Within DFT (r2SCAN), ScTiCo₂(110) surface (space group Fm3̄m, cubic) (4.3 Å slab) (remark: doubtful) is found to have a workfunction of 3.7 eV. The (11-20) surface of PbVAsO6 (space group P312) (7.5 Å film) was studied in hybrid DFT (HSE06), where its E_vac − E_CBM equals 4.5 eV. Within PET-OMat-S (machine-learned potential), the neutral As vacancy (site 1 of 6) in GaAl₂As₃ (space group Pm, monoclinic) (24-atom cell, chemical potentials of the pure elements) is found to have an energy of formation of 3.2 eV. Fe₁₃InGa₂ (space group Amm2, orthorhombic) was studied in DFT (r2SCAN), where its average distance between In and its 14 nearest neighbours equals 2.747 Å. The (110) surface of V4CrMn3 (space group P4/mmm) (8.0 Å film) was studied in hybrid DFT (HSE06), where its workfunction equals 5.0 eV. Within r2SCAN+D3(BJ), Cl substituting for O (1-fold site) in SeO2 (space group P212121) (1 in 16) (remark: doubtful) is found to have a theoretical widest band gap in the vicinity of the Fermi level of 1.635 eV. Mo substituting for Sn in chalcopyrite ZnSnAs2 (space group I-42d) (1 in 8) was studied in DFT (r2SCAN), where its substitutional energy equals 1.6 eV. The (110) surface of TaAu5 (space group P4/mmm) (8.2 Å film) was studied in r2SCAN+SOC, where its DOS near E_F (about ±0.2 eV) equals 0.536 states/eV per atom. A neutral Mg-on-Sb antisite defect in Mg₇Sb (space group P6̄m2, hexagonal) (periodic cell with 48 atoms) was studied in DFT (PBEsol) (remark: doubtful), where its DOS near E_F (about ±0.4 eV) equals 0.434 states/eV per atom. Within hybrid DFT (HSE06), the (11-20) surface of BaZrPd2Sb2 (space group P-3m1) (9.1 Å film) is found to have an ionization energy of 3.7 eV. Rh₈Sn(001) surface (space group I4/mmm, tetragonal) (3.8 Å slab) was studied in r2SCAN+D3(BJ), where its workfunction equals 5.0 eV. Within DFT (PBEsol), Sc₄Ru₂PdGa (space group R3̄m, rhombohedral) is found to have a DOS near E_F (about ±0.4 eV) of 0.512 states/eV per atom. Within hybrid DFT (HSE06), Mn replacing Cd in Cu₂CdGeTe₄ (space group I4̄2m, tetragonal) (sublattice concentration 1/5) is found to have a substitutional energy of -0.2 eV. In replacing Zn (site 4 of 4) in Mg₄Zn₄S₅Se₃ (space group P3m1, trigonal) (sublattice concentration 1/12) was studied in DFT (r2SCAN) (remark: doubtful), where its substitutional energy equals 1.8 eV. HfTi3Ni2Si4 (space group Amm2) was studied in MS-B86bl, where its ΔE_f equals -0.7 eV atom⁻¹. Bi replacing Se (4-fold site) in NaSe₂ (disodium tetraselenide) (space group I4̄2d, tetragonal) (sublattice concentration 1/32) was studied in vdW-DF3-opt2, where its theoretical widest band gap in the vicinity of the Fermi level equals 0.629 eV and its theoretical energy separation between the highest filled and lowest empty states equals 0.000 eV.